Calculated properties

## hexagonal TeAsCl in #186
MACE-MPA-0+D3(BJ) (machine-learned potential) results
volume: 28.0 Å^3/atom

## hexagonal ordered Hf0.5Zr0.5N in #194
r2SCAN meta-GGA results
volume: 11.9 Å^3/atom

## K3TaSe3S in Cm
rev-vdW-DF2 results
remark: doubtful
conduction-band effective mass: 2.36 m_0

## trigonal Th2P2Se in #164
DFT (PBEsol) results
lowest optical-branch frequency at the BZ center (negative for an imaginary mode): 74.84 1/cm

## rhombohedral ordered Sr0.5Ca1.5Pt3Zn in #160
PET-MAD-S 1.6 (machine-learned potential) results
B0: 110 GPa

## tetragonal CuZrY4 in #123
SevenNet-l3i5 (machine-learned potential) results
remark: without LO-TO splitting
highest-frequency Γ mode without LO–TO splitting: 184 1/cm

## tetragonal ordered ZnSe0.8Te0.2 in #119, +2% biaxial strain in (100), no Poisson relaxation
r2SCAN meta-GGA results
lowest optical-branch frequency at the BZ center (negative for an imaginary mode): 48.84 1/cm

## MoCo2 in Cmcm
r2SCAN meta-GGA results
cell parameter a: 2.598 Å
b lattice parameter: 13.25 Å
unit-cell edge length c: 4.099 Å
calculated density: 10.06 g/cm^3
average nearest-neighbour interatomic distance: 2.523 Å
minimum first-shell distance around Mo: 2.519 Å

## β-TiBr3, at 1 gigapascals
r2SCAN+D3(BJ) results
calculated bandgap energy: 0.00 eV

## ZnAl2SeTe3 in P1
DFT-LDA results
remark: doubtful
conduction-band effective mass: 0.20 m_0

## scheelite-type MoSrO4 in #88
DFT (PBEsol) results
shear modulus (VRH average): 33.89 GPa
VRH-averaged elastic modulus E: 87.90 GPa
elastic stiffness constant C11: 120.2 GPa
elastic stiffness constant C12: 61.97 GPa
elastic stiffness constant C13: 46.16 GPa
elastic stiffness constant C33: 104.5 GPa
measured: shear modulus = 33 GPa, Young's modulus = 87 GPa, C11 = 119 GPa (tetragonal, single crystal, 298 K), C12 = 62 GPa (tetragonal, single crystal, 298 K), C13 = 44.4 GPa (tetragonal), C33 = 104.2 GPa (tetragonal)

## In3Al3Sb2As4 in P3m1, -1% biaxial strain in the (11-20) plane
HSE06 hybrid DFT results
strain perpendicular to the (11-20) plane: 0.660 %